Calculated properties

1. CdTiN2 (I41/amd): DFT (r2SCAN) density 6.769 g cm⁻³, average distance from each atom to its closest neighbor 2.084 angstrom, lattice parameter a 4.450 angstrom, lattice constant c 9.331 angstrom, average distance from the Ti site to its 6 nearest neighbors 2.174 angstrom
2. W-Fe-Ir compound WFeIr<sub>2</sub> (#123), cell parameters taken from NbFeIr<sub>2</sub>: DFT (PBEsol) average distance from each atom to its closest neighbor 2.688 angstrom, average distance from the W site to its 12 nearest neighbors 2.694 angstrom
3. Tl3AsS3 (R3m), +0.8% biaxial strain in the (0001) plane: DFT (PBEsol) min. optical phonon freq. at Γ (imag. as negative) 20.66 cm-1
4. Ga5Al3PSb7 (Pmm2): WC calculated direct band gap 0.314 eV
5. W<sub>3</sub>S<sub>2</sub>Se<sub>4</sub> (#156), +0.5% [11-20] uniaxial strain: HSE06+D3 calculated direct band gap 1.221 eV, total energy per atom referenced to zero strain -0.109 meV per atom, uniaxial stress (+ tensile, − compressive) 1.064 GPa
6. Cr<sub>2</sub>CdGeO<sub>6</sub> (#146), cell parameters taken from CdCr<sub>2</sub>SnO<sub>6</sub>: DFT (PBEsol) single-crystal elastic constant C44 74.78 GPa, largest local magnetic moment (spin contribution) 2.619 Bohr magnetons, ν<sub>H</sub> 0.284, aggregate compressional wave velocity V<sub>P</sub> 6.626 km s⁻¹, aggregate shear-wave velocity V<sub>S</sub> 3.639 km s⁻¹, Debye temperature derived from elastic moduli 544.7 K
7. ZrSeTe (#186): MS2 near-Fermi-level density of states (DOS, window half-width ≈ 0.2 eV) 0.184 states/eV per atom
8. Ta2Cr (I4/mmm), -0.5% uniaxial strain along [110]: HSEsol+SOC near-Fermi-level density of states (DOS, window half-width ≈ 0.2 eV) 0.730 states/eV per atom, average electron speed at the Fermi level 4.789 10⁵ m/s, total energy per atom referenced to zero strain 0.024 meV per atom, uniaxial stress (+ tensile, − compressive) -0.156 GPa
9. Pd<sub>2</sub>Ba<sub>2</sub>SeS<sub>3</sub> (#46): MACE-MPA-0+D3(BJ) (machine-learned potential) aggregate shear-wave velocity V<sub>S</sub> 1.790 km s⁻¹, Debye temperature derived from elastic moduli 203.3 K
10. ordered Mg<sub>0.25</sub>Zn<sub>0.75</sub>O (#26): r2SCAN+D4 volume 11.8 Å³/atom
11. NaNi<sub>2</sub>AlSe<sub>4</sub> (sodium nickel aluminum selenide) (#121): PET-OMat-S (machine-learned potential) modulus of rigidity (Hill average) 15.85 GPa, Hill-averaged Young's modulus 43.04 GPa, single-crystal elastic constant C11 103.6 GPa, single-crystal elastic constant C12 64.23 GPa, single-crystal elastic constant C13 39.42 GPa, single-crystal elastic constant C33 41.45 GPa
12. Mn-Co-Pt-Ni compound Mn<sub>2</sub>Co<sub>3</sub>PtNi<sub>2</sub> (#25): MACE-MPA-0 (machine-learned potential) volume 12.2 Å³/atom
13. In<sub>2</sub>B<sub>2</sub>P<sub>3</sub>As (#156): hybrid DFT (HSE06) volume 17.5 Å³/atom
14. PuSi (Pnma): MACE-MPA-0 (machine-learned potential) modulus of rigidity (Hill average) 26.51 GPa, Hill-averaged Young's modulus 72.09 GPa, ν<sub>H</sub> 0.360, aggregate compressional wave velocity V<sub>P</sub> 3.426 km s⁻¹, aggregate shear-wave velocity V<sub>S</sub> 1.603 km s⁻¹, Debye temperature derived from elastic moduli 192.1 K
15. Co-Rh-Ni-Al compound CoRhNi<sub>4</sub>Al<sub>8</sub> (#10): DFT (r2SCAN) near-Fermi-level density of states (DOS, window half-width ≈ 0.4 eV) 0.235 states/eV per atom
16. Ta-Co-Al compound TaCo<sub>6</sub>Al<sub>5</sub> (#65): PET-OMat-S (machine-learned potential) (remark: without LO-TO splitting) top zone-centre optical mode 366 cm-1
17. ScGa<sub>2</sub>AlN<sub>4</sub> (scandium gallium aluminum nitride) (#82): SevenNet-l3i5 (machine-learned potential) volume 12.2 Å³/atom
18. Ti-Ta-Co-Ir compound TiTaCo<sub>4</sub>Ir<sub>2</sub> (#25): DFT (PBEsol) min. optical phonon freq. at Γ (imag. as negative) 123.4 cm-1
19. CuSnGeO5 (C2/c): DFT (LDA) largest local magnetic moment (spin contribution) 0.571 Bohr magnetons
20. C<sub>6</sub>HCl<sub>2</sub>N<sub>3</sub>O<sub>6</sub> (#5): HSE06+D3 calculated direct band gap 4.021 eV
21. La2CI2 (P-3m1): r2SCAN+D3(BJ) ΔE<sub>f</sub> -1.28 eV per atom
22. Mn-W compound MnW<sub>5</sub> (#65), ferromagnetic: TM (remark: doubtful: it includes the strain energy of another functional's geometry) ΔE<sub>f</sub> 0.09 eV per atom
23. TiRh<sub>4</sub>Zn<sub>2</sub>Ge (titanium rhodium zinc germanide) (#123), (001) in-plane biaxial strain of -1%: hybrid DFT (HSE06) near-Fermi-level density of states (DOS, window half-width ≈ 0.2 eV) 0.191 states/eV per atom, total energy per atom referenced to zero strain 2.666 meV per atom, average in-plane normal stress (+ tensile, − compressive) -3.079 GPa
24. RuPdSi<sub>4</sub> (ruthenium palladium silicide) (#166): HSE03 calculated bandgap 0.00 eV